MEAM (force field) run on Fe2CoNi5 (Pmmm) finished: isotropic shear modulus μ (Hill approximation) = 91.93 GPa, aggregate Young's modulus Y (VRH) = 237.6 GPa, ν_H = 0.292, longitudinal wave velocity of the polycrystalline aggregate = 6.048 km s⁻¹, transverse elastic wave velocity in the polycrystal = 3.276 km s⁻¹, Θ_D (elastic) = 485.8 K
MVS run on Sn5S2Se3 (I4/mmm), same cell size and shape as Ge5S2Se3 finished: theoretical band gap = 0.00 eV
HSE06 hybrid DFT run on Pb3Zn3S2Se4 (P3m1), same cell size and shape as Hg3Zn3S2Se4 finished: theoretical band gap = 1.05 eV
DFT (PBEsol) run on Sn3Mg2Se2Te3 (Immm), (001) in-plane biaxial strain of -1.5% finished: mean atomic volume = 26.8 Å^3/atom
SevenNet-l3i5 (machine-learned potential) run on Ni2Ag3 (I4/mmm) finished: isotropic shear modulus μ (Hill approximation) = 29.32 GPa, aggregate Young's modulus Y (VRH) = 81.08 GPa, ν_H = 0.382, longitudinal wave velocity of the polycrystalline aggregate = 4.001 km s⁻¹, transverse elastic wave velocity in the polycrystal = 1.746 km s⁻¹, Θ_D (elastic) = 236.8 K
DFT (PBEsol) run on MnCo3Al2Ga2 (P4/mmm), P4/mmm-ordered, unlike-pair fraction 17% finished: magnetic moment per atom = 0.27 μ_B/atom
DFT (PBEsol) run on IrMn7 (Fm-3m), ε_[001] = -1%, uniaxial finished: density = 11.00 g/cm^3, nearest-neighbor distance averaged over all atoms = 2.482 Å, shortest Ir–neighbor distance in the first coordination shell = 2.482 Å, distance from Ir to its farthest first-shell neighbor = 2.499 Å, mean lateral strain ε_lat = 0.362 %
DFT-LDA run on O'3-NaNiO2, (001) in-plane biaxial strain of +1.5% finished: magnetic moment per atom = 0.25 μ_B/atom
SCAN+rVV10 run on SnCd2S2Se (I4mm), (110) in-plane biaxial strain of -0.75% finished: mean density of states in a window of roughly ±0.2 eV centred on E_F = 0.114 states/eV per atom
DFT (PBEsol) run on L21 MnCo2Al, (110) in-plane biaxial strain of +1.6% finished: magnetic moment per atom = 1.01 μ_B/atom [experiment: unstrained MnCo2Al (Fm-3m): saturation moment per atom 1.01 μB (bulk)]
r2SCAN meta-GGA run on Ruddlesden-Popper Ba2SnO4, shear strain of +4.5% between the [110] and [001] directions finished: ΔE vs. the undeformed cell = 4.594 meV/atom, shear component of the stress tensor = 1.989 GPa
DFT (PBEsol) run on MgCd3S2Se2 (R-3m) finished: mean density of states in a window of roughly ±0.2 eV centred on E_F = 0.067 states/eV per atom